compound, symmetry, functional, remark, result
La2PdZrS5, "Cmc21, no. 36", r²SCAN, -, average Bader volume of La 20.5 Å3; average Bader volume of Pd 18.4 Å3; average Bader volume of Zr 12.9 Å3; average Bader volume of S 24.4 Å3
Ba2Zn2Al3, "C2/m, no. 12", r²SCAN, -, average Bader volume of Ba 31.9 Å3; average Bader volume of Zn 29.5 Å3; average Bader volume of Al 24.2 Å3
CaIn2Ga4, Cmcm, r²SCAN, -, In 5s orbital occupancy per atom 1.0; centroid of the occupied In 5s PDOS (EF = 0) -5.75 eV; In 5p orbital occupancy per atom 1.9; centroid of the occupied In 5p PDOS (EF = 0) -3.57 eV; Ga 4s orbital occupancy per atom 1.1; centroid of the occupied Ga 4s PDOS (EF = 0) -6.91 eV
neptunite (KNa2LiFe2Ti2Si8O24), -, r²SCAN+U, -, Curie transition temperature 0.67 K; MFA critical temperature Tc 1.2 K; Weiss temperature θW 1.1 K; width of the magnon spectrum 0.28 meV; magnon stiffness 0.61 meV Å²; exchange constant A 0.00 pJ/m
Ba2CaIrO6, Fm-3m, r²SCAN, -, CBM effective mass 1.00 mₑ
NaSmMgCl6, P-31c, r²SCAN+rVV10 shifted to the HSE06 gap, 4f levels left out, optical absorption edge at 1 μm⁻¹ (direct transitions only) 6.35 eV; calculated absorption onset relative to the band gap 0.18 eV; optical absorption edge at 10 μm⁻¹ (direct transitions only) 6.55 eV; direct absorption coefficient at 589 nm 0.00 per μm; η_max of an ideal 0.5 μm thick solar cell (direct transitions only) 0.0 %
CuAu2Zn3, "Cmmm, no. 65", r²SCAN, -, bulk modulus 134 GPa
Rh5PdPt6, "Immm, no. 71", r²SCAN, -, N_4d(EF) of Rh in states/(eV·Rh atom) 1.86; N_4d(EF) of Pd in states/(eV·Pd atom) 1.03; N_5d(EF) of Pt in states/(eV·Pt atom) 1.17
Nb2Se3, P21/m, r²SCAN, -, "mean ε2 over 800–2500 nm (interband only, no Drude term) 16"
BaCaZn2, "P4/mmm, no. 123", r²SCAN, -, atomic volume 28.9 Å³/atom
BaCoTaO5, C2/c, r²SCAN+U, -, O 2p orbital occupancy per atom 5.1; mean energy of the filled oxygen 2p states measured from the valence band edge -2.45 eV
Ag2PdF8, "C2/m, no. 12", HSE06, -, calculated Eg^dir 2.43 eV
CaAgAu2Ga, "I-4m2, no. 119", r²SCAN, -, plasma energy ħω_p 5.61 eV; root-mean-square Fermi velocity 8.49 ×10⁵ m/s; figure of merit ρ0λ 13.9 ×10⁻¹⁶ Ω m²; minimum plasma energy ħω_p 5.57 eV; ħω_p (max) 5.67 eV; ρλ product along the best axis 13.5 ×10⁻¹⁶ Ω m²
La2SnO2S3, "Pnma, no. 62", r²SCAN, -, dE_g/dP -5.4 meV/GPa; calculated volumetric deformation potential of the energy gap 0.37 eV; calculated direct-gap volume deformation potential aV 0.37 eV; bulk modulus under hydrostatic loading 68.4 GPa
Rb4U3NpO12, Im-3m, r²SCAN+U, -, max. atomic-sphere spin moment ms 1.90 μ_B
HgTlAt, P4/nmm, r²SCAN+rVV10 shifted to the HSE06 gap, -, n⊥c (λ = 589 nm) 4.39; refractive index at 589 nm for light polarized along c 4.33
Pd5B, "P21/c, no. 14", r²SCAN, -, stiffness coefficient c44 42.4 GPa; stiffness coefficient c55 45.8 GPa; stiffness coefficient c66 46.5 GPa; stiffness coefficient c15 4.8 GPa; stiffness coefficient c25 -5.3 GPa; stiffness coefficient c35 -6.8 GPa
Cs2Li3AlO4, "Ibam, no. 72", r²SCAN, -, electron DOS effective mass 1.1 mₑ; CB effective density of states at 300 K 3e+19 cm^-3; E_CB2 − E_CB1 0.01 eV; mh 4.5 mₑ; valence band DOS mass 5.7 mₑ; effective density of states in the valence band at 300 K 3.4e+20 cm^-3
(NH4)2PuCl6, "Fm-3m, no. 225", r²SCAN+rVV10, -, Pu 5f orbital occupancy per atom 5.0; mean energy of the filled plutonium 5f states measured from the valence band edge -0.90 eV; Cl 3p orbital occupancy per atom 5.4; mean energy of the filled chlorine 3p states measured from the valence band edge -2.37 eV
Sr2Ni4Ga3Ge, "P-4m2, no. 115", r²SCAN, -, absorptive part of the interband relative permittivity at 3 eV 6.9; absorptive part of the interband relative permittivity at 5 eV 5.2
Mg8InGa2, C2/m, r²SCAN, -, minimum magnesium–gallium bond distance d_min 2.75 Å; minimum magnesium–indium bond distance d_min 2.98 Å
SrMgAgZn, "R3m, no. 160", r²SCAN, -, stiffness coefficient c11 80.8 GPa; stiffness coefficient c12 34.0 GPa; stiffness coefficient c13 18.0 GPa; stiffness coefficient c33 44.5 GPa; stiffness coefficient c44 11.0 GPa; stiffness coefficient c14 1.0 GPa
ScNi4B4, "P42/nmc, no. 137", r²SCAN, -, Ni quadrupolar coupling magnitude 10.3 MHz; position of the highest-frequency peak in the nickel NQR spectrum 5.20 MHz; B-site Vzz -0.76 ×10²¹ V/m²; B quadrupolar asymmetry parameter ηQ 0.20; B quadrupolar coupling magnitude 0.745 MHz; position of the highest-frequency peak in the boron NQR spectrum 0.375 MHz
GdTbCl6, "C2, no. 5", r²SCAN+rVV10 shifted to the HSE06 gap, 4f levels left out, optical absorption edge at 1 μm⁻¹ (direct transitions only) 6.05 eV; calculated absorption onset relative to the band gap 0.32 eV; optical absorption edge at 10 μm⁻¹ (direct transitions only) 7.02 eV; direct absorption coefficient at 589 nm 0.00 per μm; η_max of an ideal 0.5 μm thick solar cell (direct transitions only) 0.0 %